DFT results

formula & case & method & remark & initial-state oxygen 1s core-electron binding energy minus its mean value in the film without defects [eV] & defect-induced initial-state shift in the O 1s binding energy of the same atom [eV] \\
\hline
amorphous-phase InGaZnO$_{4}$ & O atom (bonded to 2 In, 1 Ga and 1 Zn; 3.08 Å from the defect) at interstitial H (charge +1; as a hydroxyl; nearest metals In at 2.4 Å, Zn at 2.5 Å, Zn at 2.6 Å, In at 2.6 Å and Ga at 2.7 Å) & DFT (r2SCAN) & not checked against measurements; a learned potential made the glass; without the cell's charged background, about 0.2 eV higher per unit of positive charge; with the core hole its sign may differ & 0.38 & 0.09 \\